{"compound": "Cl loss from Al(CH3)2Cl* to give Al(CH3)2* and Cl* on the Al-terminated (110) facet of Al3Ta already carrying 17.9 Ta adatoms per nm²", "system": "slab area 1.4 × 10⁻¹⁴ cm² per cell", "method": "rev-vdW-DF2", "remark": "this method missed its lab check on clean surfaces' barriers; the clean surface was searched harder than the layer; no saddle was found on the path; the clean surface's value is doubtful", "energy of the proposed path's top less that on the clean surface, both relative to the gas [eV]": -2.35}
{"compound": "the reaction H2* → 2 H* on Ru(0001) precovered with 3.1 Me-amd per nm²", "system": "1.59 nm² cell, Me-amd: N,N'-dimethylacetamidinate", "method": "r2SCAN+rVV10//rev-vdW-DF2", "remark": "the same calculation in rev-vdW-DF2 missed its lab check on clean surfaces' barriers; no saddle was found on the path; the clean surface's cell may differ in width", "energy of the proposed path's top less that on the clean surface, both relative to the gas [eV]": 0.21}
{"compound": "reaction Ru(chd)(CO)3* → Ru(cyclo[CH2CHCHCHCHCH])(CO)3* + H* on Al-terminated RuAl(100) precovered with 4.3 C2H5 per nm²", "system": "1.61 nm² cell, chd: 1,3-cyclohexadiene", "method": "rev-vdW-DF2", "remark": "this method missed its lab check on clean surfaces' barriers; the barrier may be too high, as the path starts above the reactants' lowest state; no saddle was found on the path; it binds differently on the clean surface", "energy of the proposed path's top less that on the clean surface, both relative to the gas [eV]": 2.01}
{"compound": "reaction SiH4* → SiH3* + H* on Si-terminated MnP-type RhSi(011) (axes b < a < c) precovered with 4.4 PF3 per nm²", "system": "slab area 1.58 × 10⁻¹⁴ cm² per cell", "method": "optB88-vdW//rev-vdW-DF2", "remark": "the same calculation in rev-vdW-DF2 missed its lab check on clean surfaces' barriers; no saddle was found on the path; it binds differently on the clean surface", "energy of the proposed path's top less that on the clean surface, both relative to the gas [eV]": 0.05}